Compound	Space group	System	Theory	Remark	Result
nickel vanadium fluoride (NiVF6)	R-3, No. 148	-	DFT (PBEsol)	not the ground state	density of states N(E) averaged over approximately E_F ± 0.2 eV 0.959 states/eV per atom; spin polarisation near the Fermi level 81.14 %; G_H 33.27 GPa; modulus of elasticity (Hill average) 70.99 GPa; elastic modulus C11 61.87 GPa; elastic modulus C12 -16.04 GPa
AgAl intermetallic	Pmma, No. 51	-	SCAN	-	density of states N(E) averaged over approximately E_F ± 0.2 eV 0.178 states/eV per atom; mean magnitude of the group velocity on the Fermi surface 9.671 10⁵ m/s
HgCu2GeSe2Te2	Fmm2, No. 42	-1.6% biaxial strain parallel to (010)	DFT (r2SCAN)	-	density of states N(E) averaged over approximately E_F ± 0.2 eV 0.054 states/eV per atom; energy difference ΔE with respect to the unstrained lattice 4.204 meV/atom; average in-plane normal stress (+ tensile, − compressive) -1.656 GPa
barium tin oxide (Ba3SnO4)	I4/mmm, No. 139	-	DFT (r2SCAN)	-	density of states N(E) averaged over approximately E_F ± 0.2 eV 0.197 states/eV per atom
magnesium scandium hafnium nitride (MgSc2HfN4)	P2/m, No. 10	-	DFT (PBEsol)	-	density of states N(E) averaged over approximately E_F ± 0.2 eV 0.042 states/eV per atom; G_H 160.5 GPa; modulus of elasticity (Hill average) 383.8 GPa; Hill-averaged Poisson ratio 0.196; aggregate compressional wave velocity V_P 8.058 km s⁻¹; isotropic aggregate V_S 4.955 km s⁻¹
Au5Al intermetallic	P-62m, No. 189	-	LDA+SOC	-	density of states N(E) averaged over approximately E_F ± 0.2 eV 0.307 states/eV per atom
NbV4W intermetallic	F-43m, No. 216	-	DFT-LDA	-	density of states N(E) averaged over approximately E_F ± 0.2 eV 0.561 states/eV per atom
indium gallium selenide (InGa2Se2)	Cm, No. 8	with the lattice vectors of InGa2Te2	DFT (r2SCAN)	-	density of states N(E) averaged over approximately E_F ± 0.2 eV 0.274 states/eV per atom